crystal & space group & system & experiment & functional & computed band gap [eV] \\
\hline
Pb$_2$MgSe$_3$ & P-3m1, no. 164 & (10-10)-oriented surface, 7.2 Å film & - & GW (G0W0 from r²SCAN) & 2.12 \\
HfTiNiSi2 & Pmc21 & - & - & HISS & 0.00 \\
NiPtCoFe & I-4m2, no. 119 & - & - & PBEsol & 0.00 \\
K$_2$CsSb & Fm-3m, no. 225 & (110)-oriented surface, 6.0 Å film & K2CsSb (cubic, AlCu2Mn type, Fm-3m): band gap = 1.0 eV (p-type) & PBEsol & 0.27 \\
Ti$_2$Sc$_2$Ge$_2$N & I4/mmm, no. 139 & (100)-oriented surface, 10.0 Å film & - & vdW-DF2 & 0.00 \\
NiTa$_2$Ge & P2$_1$/m, no. 11 & (001)-oriented surface, 13.1 Å film & - & r²SCAN & 0.00 \\
Rh$_6$Mg$_2$C & Fm-3m, no. 225 & (111)-oriented surface, 4.5 Å film & - & vdW-DF2 & 0.00 \\
MnPdSrGe$_2$ & I-4m2, no. 119 & - & - & r²SCAN-L & 0.00 \\
Co$_2$SrO$_3$ & Cmmm, no. 65 & - & - & BEEF-vdW & 0.00 \\
In3AlSb4 & Fmm2 & - & - & HSE06 & 0.75 \\
SrMg2F6 & P-31m & (11-20) surface, 5.2 Å film & - & HSEsol & 8.34 \\
Sc4WRu5 & P4/mmm & (110) surface, 4.4 Å film & - & r²SCAN & 0.00 \\
ZrGe$_2$N$_4$ & I-42d, no. 122 & - & - & HSE06 & 3.99 \\
Sr3SeTeS & C2/m & - & - & GW (G0W0 from r²SCAN) & 3.28 \\
HfTe & P4/nmm, no. 129 & - & - & r²SCAN & 0.00 \\
Lu$_8$O$_8$H$_5$F$_3$ & R3m, no. 160 & - & - & MS0 & 4.29 \\
Hf$_4$S$_7$Se & Cm, no. 8 & isolated sheet, 2 layers & - & r²SCAN+rVV10 & 1.35 \\
CdPb$_3$SeTe$_3$ & Cm, no. 8 & (010)-oriented surface, 11.0 Å film & - & r²SCAN & 0.80 \\
CdMgS$_2$ & Pmc2$_1$, no. 26 & (010)-oriented surface, 14.1 Å film & - & PBEsol & 2.20 \\
Nb2Pd & I4/mcm & (100) surface, 6.3 Å film & - & r²SCAN & 0.00 \\
Ag$_5$Pd$_2$ & C2/c, no. 15 & - & - & HSE06 & 0.00 \\
wurtsalt ZrZnN$_2$ & - & (11-20)-oriented surface, 6.5 Å film & - & HSE06 & 3.25 \\
Pt$_3$NiRh$_6$Ir$_4$ & P1, no. 1 & - & - & PBEsol & 0.00 \\
CuBSSe & Cc, no. 9 & (010)-oriented surface, 10.8 Å film & - & HSE06 & 2.29 \\